{"formula": "CsScW2O8", "sg": "P-3m1, No. 164", "xc": "DD-r²SCANH with spin-orbit coupling", "excess of the smallest direct bandgap over the fundamental bandgap at the DD-r2SCANH level [eV]": 0.05}
{"formula": "Ti12Si17As7(001)", "sg": "Amm2, No. 38", "xc": "r²SCAN", "E_surf [J m-2]": 0.9}
{"formula": "Bi2NiO4", "sg": "P21/c, No. 14", "xc": "r²SCAN+rVV10", "density ρ [g cm⁻³]": 8.62, "decomposition energy (negative if stable) [meV/atom]": 38, "cohesive energy (E_coh) [eV per atom]": 4.33}
{"formula": "MgZn4O5(100)", "sg": "Pna21, No. 33", "xc": "r²SCAN", "ionization energy [eV]": 5.8}
{"formula": "TiV2O4", "sg": "Cmmm, No. 65", "xc": "r²SCAN", "magnetic moment per atom [μ_B/atom]": 0.0}
{"formula": "CaHgO2", "sg": "R-3m, No. 166", "xc": "HSE", "formation enthalpy [eV per atom]": -1.8}
{"formula": "CsCu2S2", "sg": "I4/mmm", "xc": "r²SCAN", "formation enthalpy [eV per atom]": -0.7}
{"formula": "KMg5InO7", "sg": "P2/m, No. 10", "xc": "r²SCAN+rVV10", "density ρ [g cm⁻³]": 4.33, "decomposition energy (negative if stable) [meV/atom]": 69, "cohesive energy (E_coh) [eV per atom]": 4.96}
{"formula": "Cr2Hf2VReO16", "sg": "P-1", "xc": "r²SCAN+rVV10", "volume per atom [A^3/atom]": 16}
{"formula": "rock-salt calcium monoselenide", "sg": "Fm-3m, No. 225", "xc": "r²SCAN+rVV10", "density ρ [g cm⁻³]": 3.83, "decomposition energy (negative if stable) [meV/atom]": -394, "cohesive energy (E_coh) [eV per atom]": 4.79, "expt.": "density 3.8 g/cm³, cohesive energy 185 kcal/mol"}
{"formula": "NaGdO2", "sg": "R-3m, No. 166", "xc": "r²SCAN", "shear modulus [GPa]": 52, "modulus of elasticity in tension [GPa]": 130}
{"formula": "InAl3Sb4", "sg": "Pmn21, No. 31", "xc": "HSE", "theoretical minimum direct energy gap [eV]": 1.38}